When a Si dangling bond (backed by three O) with added OH near the interface of SiO2 on the polar faces of 4H-SiC (4.6 Å deep in amorphous SiO2 measured from interface 1, SiO2 on the (0001) Si face of 4H-SiC) is calculated with DFT-r2SCAN (remark: one site in one model; shallow levels aren't counted; a lower structure may be missing), the stable charge across the gap of 4H-SiC is 0.00 e.